DFT results

r2SCAN meta-GGA predicts that GeS5Sc6 (C2/m) has a line resistivity at 8 nm linewidth and 300 K (square cross-section, r2SCAN with any spin-orbit coupling correction) of 40.9 micro-ohm cm, a τ_Drude (300 K, r2SCAN, SOC-corrected where applicable) of 8.0 fs, a ρ_ph(77 K) from Ziman's formula (r2SCAN, with any SOC correction) of 2.92 micro-ohm cm, a r2SCAN plasma energy including any spin-orbit correction of 4.98 eV, a relative increase in electron-phonon resistivity with temperature at room temperature in r²SCAN (spin-orbit correction included, if any) of 0.379 % per K and a resistivity anisotropy ρ_max/ρ_min of 1.06.
r2SCAN meta-GGA predicts that Ca2P3Pd6 (P-62m) has a line resistivity at 8 nm linewidth and 300 K (square cross-section, r2SCAN with any spin-orbit coupling correction) of 35.6 micro-ohm cm, a τ_Drude (300 K, r2SCAN, SOC-corrected where applicable) of 21.0 fs, a resistivity due to phonon scattering at 77 K, calculated with Ziman's formula of 4.30 micro-ohm cm, a r2SCAN plasma energy including any spin-orbit correction of 2.97 eV, a relative increase in electron-phonon resistivity with temperature at room temperature in r²SCAN (spin-orbit correction included, if any) of 0.367 % per K and a resistivity along the most resistive direction divided by that along the least resistive (r²SCAN, any spin-orbit correction included) of 1.69.
r2SCAN meta-GGA gives Al2CNb3 (P4_132) a line resistivity at 8 nm linewidth and 300 K (square cross-section, r2SCAN with any spin-orbit coupling correction) of 121.9 micro-ohm cm, an electron mean free time in the Drude model at room temperature of 15.6 fs, a ρ_ph(77 K) from Ziman's formula (r2SCAN, with any SOC correction) of 7.54 micro-ohm cm, a ħω_p (r²SCAN) of 2.09 eV, a relative increase in electron-phonon resistivity with temperature at room temperature in r²SCAN (spin-orbit correction included, if any) of 0.399 % per K and a resistivity along the most resistive direction divided by that along the least resistive (r²SCAN, any spin-orbit correction included) of 1.00.
r2SCAN meta-GGA predicts that AlC2Nb3 (P6_3/mmc) has a line resistivity at 8 nm linewidth and 300 K (square cross-section, r2SCAN with any spin-orbit coupling correction) of 83.8 micro-ohm cm, an electron mean free time in the Drude model at room temperature of 14.9 fs, a ρ_ph(77 K) from Ziman's formula (r2SCAN, with any SOC correction) of 5.21 micro-ohm cm, a ħω_p (r²SCAN) of 2.37 eV, a relative increase in electron-phonon resistivity with temperature at room temperature in r²SCAN (spin-orbit correction included, if any) of 0.457 % per K and a resistivity along the most resistive direction divided by that along the least resistive (r²SCAN, any spin-orbit correction included) of 1.62.
r2SCAN meta-GGA gives Rh5Ru4 (I4/mmm) a line resistivity at 8 nm linewidth and 300 K (square cross-section, r2SCAN with any spin-orbit coupling correction) of 20.2 micro-ohm cm, a τ_Drude (300 K, r2SCAN, SOC-corrected where applicable) of 9.4 fs, a ρ_ph(77 K) from Ziman's formula (r2SCAN, with any SOC correction) of 1.57 micro-ohm cm, a r2SCAN plasma energy including any spin-orbit correction of 6.25 eV, a relative increase in electron-phonon resistivity with temperature at room temperature in r²SCAN (spin-orbit correction included, if any) of 0.375 % per K and a resistivity along the most resistive direction divided by that along the least resistive (r²SCAN, any spin-orbit correction included) of 1.17.
r2SCAN meta-GGA predicts that SrAg5 (P6/mmm) has a line resistivity at 8 nm linewidth and 300 K (square cross-section, r2SCAN with any spin-orbit coupling correction) of 12.2 micro-ohm cm, a τ_Drude (300 K, r2SCAN, SOC-corrected where applicable) of 15.3 fs, a ρ_ph(77 K) from Ziman's formula (r2SCAN, with any SOC correction) of 1.64 micro-ohm cm, a r2SCAN plasma energy including any spin-orbit correction of 6.51 eV, a relative increase in electron-phonon resistivity with temperature at room temperature in r²SCAN (spin-orbit correction included, if any) of 0.342 % per K and a resistivity along the most resistive direction divided by that along the least resistive (r²SCAN, any spin-orbit correction included) of 2.26.
r2SCAN meta-GGA predicts that CSc3Zn (Imma) has a line resistivity at 8 nm linewidth and 300 K (square cross-section, r2SCAN with any spin-orbit coupling correction) of 155.2 micro-ohm cm, a τ_Drude (300 K, r2SCAN, SOC-corrected where applicable) of 6.2 fs, a ρ_ph(77 K) from Ziman's formula (r2SCAN, with any SOC correction) of 28.60 micro-ohm cm, a r2SCAN plasma energy including any spin-orbit correction of 2.08 eV, a relative increase in electron-phonon resistivity with temperature at room temperature in r²SCAN (spin-orbit correction included, if any) of 0.378 % per K and a resistivity anisotropy ρ_max/ρ_min of 2.03.
r2SCAN meta-GGA predicts that RbY3S4 (P63/mmc) has a line resistivity at 8 nm linewidth and 300 K (square cross-section, r2SCAN with any spin-orbit coupling correction) of 73.6 micro-ohm cm, a τ_Drude (300 K, r2SCAN, SOC-corrected where applicable) of 5.2 fs, a ρ_ph(77 K) from Ziman's formula (r2SCAN, with any SOC correction) of 14.90 micro-ohm cm, a r2SCAN plasma energy including any spin-orbit correction of 3.35 eV, a relative increase in electron-phonon resistivity with temperature at room temperature in r²SCAN (spin-orbit correction included, if any) of 0.357 % per K and a resistivity anisotropy ρ_max/ρ_min of 8.47.